DFT results

r²SCAN+rVV10 gives Hg4ZnTe5 (R3m) a calculated band gap with spin-orbit coupling of 0.00 eV.
HSE06+SOC predicts that negative charge carriers (e⁻) in KCl (potassium chloride) has a Seebeck coefficient at 900 K (doping 1e+18 per cm³) of -532 μV/K, a Seebeck coefficient at 900 K (doping 1e+19 per cm³) of -335 μV/K and a Seebeck coefficient at 900 K (doping 1e+20 per cm³) of -154 μV/K.
r²SCAN predicts that LaPd2Ga3 (P6/mmm, no. 191) has a resistivity at 300 K (a) of 19 μΩ cm and a resistivity at 300 K (c) of 19 μΩ cm.
r²SCAN predicts that RhSb3 (rhodium triantimonide) (Im-3, no. 204) (remark: may be too low, without LO-TO splitting) has a highest phonon frequency of 232 cm-1.
r²SCAN predicts that KZn2(BO3)Cl2 (R32, no. 155) (remark: signs depend on the cell's orientation) has a Pockels coefficient (r11) of -0.51 pm/V and a Pockels coefficient (r41) of 0.14 pm/V.
r²SCAN predicts that Mg3V2O8 (Cmce) has a highest mode slope of 3.9 cm-1/GPa, a highest mode Gruneisen parameter of 0.51, a least Gruneisen parameter of modes from 50 cm-1 of 0.2 and a bulk modulus of 120 GPa.
r²SCAN predicts that YMgGaS4 (Imma) (at 300 K) has a median free path (heat carriers) of 83 nm, a median speed (heat carriers) of 3.0 km/s and a median lifetime (heat carriers) of 25 ps.
r²SCAN+U predicts that GaCr(BO3)2 (R-3, no. 148) (T = 300 K) has a cubic forces at classical thermal displacements percent of harmonic of 12, a four phonon percent of heat carrying phonons scattering of 3 and a tunnelling percent of conductivity of 1.